Simulation summary

According to RPBE//r2SCAN+rVV10, the ligand transfer F* + GeCl4 → Cl* + GeFCl3, which hands Cl to a top Al atom (originally bonded to 3 O and 3 F) on F-terminated α-Al2O3(0001) (15.3 F/nm²) (simulation cell with a 1.37 nm² cross-section parallel to the surface) (remark: not checked against measurements) has a ΔE_ads before reaction (negative if bound) of 0.16 eV and an energy change of reaction at infinite separation of reactants and products, using the lowest-energy form of the surface found of 1.39 eV.